DFT results

According to r2SCAN+rVV10, HexSH adsorbed on bare Cu(111) (non-dissociative adsorption, θ = 0.67 nm⁻²) has a shortest adsorbate–surface S–Cu distance of 2.31 Å, a largest adsorption-induced change in S-C bond length of 0.014 Å and a largest adsorption-induced change in C-H bond length of 0.010 Å.